Computed values

[r2SCAN+SOC] InGa4As4Sb [Imm2], (100) surface, 8.3 Å film (remark: doubtful: it includes the strain energy of another functional's geometry): surface energy = 0.62 J/m2
[r2SCAN+SOC] Ba₂TaAs₃ (100) surface [#63], 19.2 Å thick film (remark: doubtful: it includes the strain energy of another functional's geometry): surface energy = 0.62 J/m2
[GGA-PBEsol] C14 Mg₂Lu (101̄0) surface, 10.2 Å thick film: surface energy = 0.98 J/m2
[HSE] KIO2F2 [Pca21], (100) surface, 12.4 Å film: surface energy = 0.21 J/m2
[WC] Sc₆Zr₂Ag (101̄0) surface [#189], 21.8 Å thick film (remark: doubtful: it includes the strain energy of another functional's geometry): surface energy = 1.70 J/m2
[MACE-MPA-0 (machine-learned potential)] ScPd2Cu [I4/mmm], (100) surface, 4.0 Å film: surface energy = 1.40 J/m2
[PET-OMat-S (machine-learned potential)] FeCo₄Al₃ (110) surface [#123], 10.0 Å thick film: surface energy = 2.14 J/m2
[DFT-LDA] Y₂Ni₂Cu₃ (100) surface [#12], 13.2 Å thick film (remark: doubtful: it includes the strain energy of another functional's geometry): surface energy = 1.37 J/m2
[GGA-PBEsol] MgGa₂GeN₄ (100) surface [#121], 9.2 Å thick film: surface energy = 3.12 J/m2
[r²SCAN] Cr₂Rh₃Zn (101) surface [#123], 11.3 Å thick film (remark: doubtful): surface energy = 2.23 J/m2
[MACE-MPA-0 (machine-learned potential)] PtGaGe [F-43m], (110) surface, 6.3 Å film: surface energy = 0.81 J/m2
[HSE] FeCo₅Ga₆ (001) surface [#71], 12.0 Å thick film (remark: doubtful: it includes the strain energy of another functional's geometry): surface energy = 1.99 J/m2
[DFT-LDA] FePt₂ (001) surface [#141], 17.2 Å thick film (remark: doubtful: it includes the strain energy of another functional's geometry): surface energy = 3.09 J/m2
[HSE] CeNiSb2 [P4/nmm], (101) surface, 11.8 Å film (remark: doubtful: it includes the strain energy of another functional's geometry): surface energy = 0.94 J/m2
[r²SCAN] W₄Mo (100) surface [#87], 7.0 Å thick film: surface energy = 3.92 J/m2
[r²SCAN] Cs₂BaCd₂Te₄ (010) surface [#12], 7.1 Å thick film: surface energy = 0.41 J/m2
[SCAN+rVV10] MoAl₂ (001) surface [#63], 11.0 Å thick film (remark: doubtful: it includes the strain energy of another functional's geometry): surface energy = 2.60 J/m2
[GGA-PBEsol] MgIrZn (110) surface [#107], 8.9 Å thick film: surface energy = 1.63 J/m2
[HSE] YCu₂Ga₂ (100) surface [#129], 4.0 Å thick film (remark: doubtful: it includes the strain energy of another functional's geometry): surface energy = 1.32 J/m2
[SevenNet-0 (machine-learned potential)] Pd₃Ni₃Ge₂Si (101̄0) surface [#189], 5.4 Å thick film: surface energy = 1.32 J/m2
[GGA-PBEsol] RbSrSb (100) surface [#129], 14.0 Å thick film: surface energy = 0.39 J/m2
[GGA-PBEsol] La₄SbSe₂S (110) surface [#74], 9.1 Å thick film: surface energy = 0.54 J/m2
[r2SCAN+SOC] MgPdAuZn (110) surface [#216], 8.8 Å thick film: surface energy = 1.07 J/m2
[MS-PBEl] Rb₂WBr₆ (111) surface [#225], 17.9 Å thick film (remark: doubtful: it includes the strain energy of another functional's geometry): surface energy = 0.03 J/m2
[PET-OMat-S (machine-learned potential)] HfTe₄ (110) surface [#124], 9.2 Å thick film: surface energy = 0.10 J/m2
[HSE] ZnSn₄ (010) surface [#68], 11.8 Å thick film (remark: doubtful: it includes the strain energy of another functional's geometry): surface energy = 0.44 J/m2
[EAM (force field)] Zr6PtPd [I4/mmm], (100) surface, 7.0 Å film: surface energy = 1.43 J/m2
[GGA-PBEsol] La₂IrAg (101̄0) surface [#166], 12.1 Å thick film (remark: doubtful: the cells may differ in a second way, such as a distortion that only some of them made, so their differences needn't come from the stated change): surface energy = 0.88 J/m2
[HISS] Ti10Sn7 [P-31m], (10-10) surface, 14.1 Å film (remark: doubtful: it includes the strain energy of another functional's geometry): surface energy = 1.69 J/m2
[GGA-PBEsol] TiMnFeCo (110) surface [#216], 8.1 Å thick film (remark: doubtful): surface energy = 2.63 J/m2
[MS-PBEl] Pt₂Sn (100) surface [#139], 9.8 Å thick film (remark: doubtful: it includes the strain energy of another functional's geometry): surface energy = 1.39 J/m2
[DFT-LDA] InSb₂Se (010) surface [#2], 14.0 Å thick film (remark: doubtful: it includes the strain energy of another functional's geometry): surface energy = 0.14 J/m2